DFT results

We ran r2SCAN ΔSCF on r2SCAN+rVV10 geometries on a C atom (bonded to H and 2 C, and to Ta of the surface) of intact adsorbed hexafluoroacetylacetone (enol) on clean cubic TaN(100) in a distorted geometry (coverage 0.65 per nm²) (remark: its lab check passed, but had no case like this; the thin slab distorts; the surface is metastable, as it has a lower form; the slab is probably too thin, so it may be 0.4 eV off) and found that its binding energy of the C 1s photoemission line (zero at the Fermi level, calibrated using one measured line) is 284.95 eV.

We ran PBEsol ΔSCF on r2SCAN+rVV10 geometries on a C atom (in C8H11O2Si; bonded to 3 H and O; one of 2 alike) of the adsorbed product of the step O-H* + SiPh(OMe)3 → O-SiPh(OMe)2* + MeOH on OH-terminated amorphous SiO2 (4.1 OH nm⁻²) (coverage 0.69 per nm²) (remark: its lab check passed, but had no case like this; one small patch, and a learned potential made the glass; the surface is metastable, as it has a lower form; the product may have lower forms) and found that its C 1s binding energy (referenced to the vacuum level of the adsorbate-free surface, calibrated to one measured line) is 292.32 eV.

When a C atom (bonded to 2 H and 2 C; one of 2 alike) of intact adsorbed trimethyl(pyrrolidino)silane on OH-terminated amorphous HfO2 (6.7 OH nm⁻²) (coverage 0.84 per nm²) is calculated with r2SCAN ΔSCF on r2SCAN+rVV10 geometries (remark: its lab check passed, but had no case like this; one small patch, and a learned potential made the glass), the C 1s binding energy (referenced to the vacuum level of the adsorbate-free surface, calibrated to one measured line) is 289.51 eV.

When a C atom (in C6H13S; bonded to 2 H, C and S) of reacted HexSH (split into C6H13S (on Mo) and H (on Mo)) on clean (110) surface of molybdenum (coverage 0.89 per nm²) is calculated with RPBE ΔSCF on r2SCAN+rVV10 geometries (remark: its lab check passed, but had no case like this; other products may be lower), the binding energy of the C 1s photoemission line (zero at the Fermi level, calibrated using one measured line) is 284.93 eV.

We ran PBEsol ΔSCF on r2SCAN+rVV10 geometries on a C atom (bonded to 2 H and 2 C) of intact adsorbed EtCOOH on clean (111) surface of iridium (coverage 0.98 per nm²) (remark: its lab check passed, but had no case like this; the hole is probably overscreened in this small cell; a charge-transfer final state, so the main line may lie higher) and found that its binding energy of the C 1s photoemission line (zero at the Fermi level, calibrated using one measured line) is 285.55 eV.

When a C atom (bonded to 2 H, O and C) of intact adsorbed EtOH on pristine (001) facet of C54-type TiSi2 (coverage 0.64 per nm²) is calculated with r2SCAN ΔSCF on r2SCAN+rVV10 geometries (remark: its lab check passed, but had no case like this; the thin slab distorts; the surface is metastable, as it has a lower form), the binding energy of the C 1s photoemission line (zero at the Fermi level, calibrated using one measured line) is 287.52 eV.

We ran r2SCAN ΔSCF on r2SCAN+rVV10 geometries on a C atom (in C4H10AlO; bonded to H, O and 2 C) of reacted AlMe2(OiPr) (split into C4H10AlO (on Ru) and CH3 (on Ru)) on bare Ru(0001) (coverage 0.99 per nm²) (remark: its lab check passed, but had no case like this; other products may be lower) and found that its binding energy of the C 1s photoemission line (zero at the Fermi level, calibrated using one measured line) is 285.97 eV.

We ran HSE06 ΔSCF on r2SCAN+rVV10 geometries on a C atom (in C6H6N; bonded to N and 2 C) of the adsorbed product of the step OH* + aniline → NHPh* + H2O on hydroxylated anatase TiO2(001), with 4.7 terminal OH per nm² (coverage 0.78 per nm²) (remark: the real surface's full reconstruction is left out; the product may have lower forms) and found that its C 1s binding energy (referenced to the vacuum level of the adsorbate-free surface, calibrated to one measured line) is 290.82 eV.

When a C atom (bonded to H, 2 C and Os; one of 10 alike) of gaseous bis(cyclopentadienyl)osmium (OsCp2) (isolated molecule) is calculated with r2SCAN ΔSCF on r2SCAN+rVV10 geometries (remark: its lab check passed, but lacked some of these elements), the C 1s photoelectron peak position on a vacuum-referenced binding-energy scale calibrated with one experimental line is 290.16 eV, the ΔEB(C 1s) relative to C bound to 4 H in CH4(g) is -0.68 eV, the initial-state term of ΔEB(C 1s) relative to C attached to 4 H in CH4 gas is 0.95 eV and the C 1s core-level shift minus its initial-state part, relative to C bonded to 4 H in gas-phase CH4 is -1.63 eV.

We ran RPBE ΔSCF on r2SCAN+rVV10 geometries on a C atom (bonded to H and 2 C) of intact adsorbed benzene on clean (010) face of orthorhombic NiSi (Pnma, shortest axis b) (coverage 0.89 per nm²) (remark: its lab check passed, but had no case like this; the thin slab distorts; the surface is metastable, as it has a lower form) and found that its binding energy of the C 1s photoemission line (zero at the Fermi level, calibrated using one measured line) is 284.03 eV.

When a C atom (in C2F3O2; bonded to 2 O and C) of reacted CF3COOH (split into C2F3O2 (on Ti) and H (on N)) on TiN(100) (clean surface) (coverage 0.86 per nm²) is calculated with RPBE ΔSCF on r2SCAN+rVV10 geometries (remark: its lab check passed, but had no case like this; other products may be lower), the binding energy of the C 1s photoemission line (zero at the Fermi level, calibrated using one measured line) is 287.45 eV.

When a C atom (bonded to H, 2 C and Ru; C-C 1.45 to 1.46 Å, C-Ru 2.09 Å) of intact adsorbed Ru(EtCp)2 on clean (111) surface of rhodium (coverage 1.01 per nm²) is calculated with PBEsol ΔSCF on r2SCAN+rVV10 geometries (remark: its lab check passed, but had no case like this; partly dissociated, with a bond stretched by over 18%), the binding energy of the C 1s photoemission line (zero at the Fermi level, calibrated using one measured line) is 284.20 eV.

When a C atom (bonded to 3 H and C; one of 3 alike) of intact adsorbed GaEt3 on β-Si3N4 (0001) with surface densities of 6.0 nm⁻² for NH2 and 6.0 nm⁻² for NH (coverage 0.67 per nm²) is calculated with r2SCAN ΔSCF on r2SCAN+rVV10 geometries (remark: its lab check passed, but had no case like this), the C 1s binding energy (referenced to the vacuum level of the adsorbate-free surface, calibrated to one measured line) is 288.45 eV.

When a C atom (in C12H13Ru; bonded to H and 2 C, and to 2 Ru of the surface) of reacted (benzene)(1,3-cyclohexadiene)ruthenium (split into C12H13Ru (on Al and Ru) and H (on Ru)) on RuAl(110) (clean surface) (coverage 1.00 per nm²) is calculated with RPBE ΔSCF on r2SCAN+rVV10 geometries (remark: its lab check passed, but had no case like this; other products may be lower), the binding energy of the C 1s photoemission line (zero at the Fermi level, calibrated using one measured line) is 284.73 eV.

When a C atom (in C4F5; bonded to 2 C, and to Co of the surface) of reacted hexafluorobutadiene (split into C4F5 (on Co and Si) and F (on Si)) on uncovered (111) face of CoSi2 with a terminal silicon–cobalt–silicon trilayer (coverage 0.91 per nm²) is calculated with RPBE ΔSCF on r2SCAN+rVV10 geometries (remark: its lab check passed, but had no case like this; other products may be lower), the binding energy of the C 1s photoemission line (zero at the Fermi level, calibrated using one measured line) is 283.15 eV.

When a C atom (in C4H8O; bonded to H, O and C, and to Si of the surface) of reacted butanal (inserted into a surface Si-Si bond) on (OH + H)/Si(100)-(2×1) (one pair per dimer, all OH on one side of the row) (coverage 0.85 per nm²) is calculated with PBEsol ΔSCF on r2SCAN+rVV10 geometries (remark: other products may be lower), the C 1s binding energy (referenced to the vacuum level of the adsorbate-free surface, calibrated to one measured line) is 290.02 eV.

We ran r2SCAN ΔSCF on r2SCAN+rVV10 geometries on a C atom (bonded to 3 H and F) of intact adsorbed CH3F on OH-terminated amorphous Al2O3 (7.2 OH nm⁻²) (coverage 0.90 per nm²) (remark: its lab check passed, but had no case like this; one small patch, and a learned potential made the glass; the surface is metastable, as it has a lower form; less sure, as electrons probably drifted into a level that the hole pulls down) and found that its C 1s binding energy (referenced to the vacuum level of the adsorbate-free surface, calibrated to one measured line) is 293.25 eV.

We ran r2SCAN ΔSCF on r2SCAN+rVV10 geometries on a C atom (bonded to 2 H, N and C) of gaseous (3-dimethylaminopropyl)dimethylindium (InMe2(dmp)) (isolated molecule) (remark: its lab check passed, but lacked some of these elements) and found that its C 1s photoelectron peak position on a vacuum-referenced binding-energy scale calibrated with one experimental line is 291.39 eV, its ΔEB(C 1s) relative to C bound to 4 H in CH4(g) is 0.55 eV, its initial-state term of ΔEB(C 1s) relative to C attached to 4 H in CH4 gas is 1.61 eV and its C 1s core-level shift minus its initial-state part, relative to C bonded to 4 H in gas-phase CH4 is -1.06 eV.

When a C atom (in CH3Cl2Si; bonded to 3 H and Si) of reacted SiMeCl3 (split into CH3Cl2Si (on Ni) and Cl (on Al and Ni)) on NiAl(110) (clean surface) (coverage 1.08 per nm²) is calculated with PBEsol ΔSCF on r2SCAN+rVV10 geometries (remark: its lab check passed, but had no case like this; other products may be lower), the binding energy of the C 1s photoemission line (zero at the Fermi level, calibrated using one measured line) is 284.04 eV.

We ran RPBE ΔSCF on r2SCAN+rVV10 geometries on a C atom (in C2H5O; bonded to 2 H, O and C) of reacted Si(OEt)4 (split into C6H15O3Si (on W) and C2H5O (on W)) on clean (110) surface of tungsten (coverage 0.88 per nm²) (remark: its lab check passed, but had no case like this; other products may be lower) and found that its binding energy of the C 1s photoemission line (zero at the Fermi level, calibrated using one measured line) is 286.32 eV.

We ran RPBE ΔSCF on r2SCAN+rVV10 geometries on a C atom (bonded to O and 2 C, and to Cu of the surface; C-O 1.44 Å, C-C 1.47 to 1.52 Å, C-surface Cu 2.05 Å) of intact adsorbed hexafluoroacetylacetone (enol) on clean (111) surface of copper (coverage 1.14 per nm²) (remark: its lab check passed, but had no case like this) and found that its binding energy of the C 1s photoemission line (zero at the Fermi level, calibrated using one measured line) is 285.35 eV.

When a C atom (in C3H9Si; bonded to 3 H and Si; one of 3 alike) of reacted SiMe3Cl (split into C3H9Si (on O) and Cl (on Mg)) on bare MgO(100) (coverage 0.71 per nm²) is calculated with r2SCAN ΔSCF on r2SCAN+rVV10 geometries (remark: its lab check passed, but had no case like this; other products may be lower), the C 1s binding energy (referenced to the vacuum level of the adsorbate-free surface, calibrated to one measured line) is 288.69 eV.

When a C atom (in C6H15InN; bonded to 3 H and In) of reacted (3-dimethylaminopropyl)dimethylindium (split into C6H15InN (on O) and CH3 (on In)) on bare a-InGaZnO4 (coverage 0.86 per nm²) is calculated with r2SCAN ΔSCF on r2SCAN+rVV10 geometries (remark: its lab check passed, but had no case like this; one small patch, and a learned potential made the glass; other products may be lower), the C 1s binding energy (referenced to the vacuum level of the adsorbate-free surface, calibrated to one measured line) is 289.63 eV.